Calculated properties

crystal	case	method	remark	log10 of the equilibrium fractional coverage by the intact molecule at 250 °C, ignoring reactions
pristine W(110)	H2O adsorbed on a full inhibitor layer of (dimethylamino)dimethyl(octyl)silane (bound by SiMe2(nOct)(NMe2) → SiC11H26N* + CH3*; 1.3 per nm²), 1.48 nm² supercell, gas pressure 10 Pa	transition-state theory on optB88-vdW//r2SCAN+rVV10	r2SCAN+rVV10 missed its lab check on layers' densities and losses	-9.9
bare Cu(111)	tricarbonyl(trimethylenemethane)ruthenium adsorbed on a full inhibitor layer of imidazole (bound by imidazole → C3H3N2* + ½ H2; 6.1 per nm²), 1.48 nm² cell, gas at 10 Pa	transition-state theory on r2SCAN+rVV10	not checked against measurements; with estimated vibrations	-10.1